Simulation summary

- amorphous InGaZnO4 (a-InGaZnO4), In atom (neighbours O at 2.10, 2.10, 2.16, 2.17, 2.21 and 2.45 Å; nearest metal Ga at 3.06 Å; 5.3 Å from the defect) at an O vacancy with one H 4.1 Å away (charge 0; as H on metal; the missing O was bonded to 2 In, 1 Ga and 1 Zn; the metals nearest to the vacant site are In at 1.9 Å, In at 2.1 Å, Zn at 2.2 Å, Ga at 3.3 Å and Ga at 3.4 Å): LAK on r2SCAN geometries (remark: not checked against measurements; a learned potential made the glass; it may ionize in a larger cell; the isotropic part lacks core polarization; this form is never the stable one in HSE06) Fermi contact term for ¹¹⁵In 102 MHz, smallest-magnitude principal value of the ¹¹⁵In hyperfine tensor 100 MHz, A_mid(¹¹⁵In) (hyperfine principal value of intermediate magnitude) 100 MHz, ¹¹⁵In hyperfine coupling tensor principal component (largest in magnitude) 105 MHz